{"formula": "Ca₃Mg₃Ga₈", "sg": "Immm", "xc": "r2SCAN", "Ga–Ga nearest-neighbor distance [angstrom]": 2.56, "dNN(Mg–Ga) [angstrom]": 2.73, "dNN(Ca–Ga) [angstrom]": 3.10}
{"formula": "La₈CoZn₂", "sg": "C2/m", "xc": "r2SCAN", "average Bader volume of La [Å3]": 30.2, "average Bader volume of Co [Å3]": 29.2, "average Bader volume of Zn [Å3]": 30.9}